When the (010) surface of Y2Se3 (C2/c) (6.0 Å film) is calculated with r2SCAN, the E_vac − E_CBM is 3.00 eV.
We ran HSE03 on a neutral missing oxygen atom (v_O) in a sheet of SrO4Cl2 (28-atom cell) (remark: doubtful) and found that its E_vac − E_CBM is 1.61 eV.
We ran HISS on a (11-20) slab of HgZn4Se2Te3 (R3m) (8.5 Å film) and found that its E_vac − E_CBM is 3.54 eV.
When a (1 1 0) slab of Ba2SrSeO6 (Fm-3m) (11.8 Å film) is calculated with r2SCAN, the E_vac − E_CBM is 2.45 eV.
We ran LDA on a (1 0 0) slab of potassium tin telluride K2Sn3Te5 (C2/m) (20.4 Å film) and found that its E_vac − E_CBM is 3.77 eV.
We ran rMS-RPBEl on a (0 1 0) slab of lithium vanadium fluoride LiVF4 (Cmmm) (10.0 Å film) and found that its E_vac − E_CBM is 5.17 eV.
We ran HISS on a (1 1 1) slab of cesium hexachlorocerate(IV) (Cs2CeCl6) (Fm-3m) (12.2 Å film) and found that its E_vac − E_CBM is 4.51 eV.
When the (110) surface of Gd2OS2 (P21/c) (10.6 Å film) is calculated with r2SCAN, the E_vac − E_CBM is 2.62 eV.
We ran HSE06 on a (100)-oriented slab of ferric oxide (Fe2O3) (about 10 Å thick, with Al for the outermost Fe) (remark: doubtful) and found that its E_vac − E_CBM is 3.65 eV.
When a sheet of GaGeSe (R-3m) (2 layers) is calculated with PBEsol+D3(BJ), the E_vac − E_CBM is 4.56 eV.
When the (100) surface of PbSnS2 (Pmmn) (4.1 Å film) is calculated with HSE06, the E_vac − E_CBM is 3.05 eV.
When the (010) surface of RbNbS3 (Cmc21) (6.1 Å film) is calculated with optB88-vdW, the E_vac − E_CBM is 4.33 eV.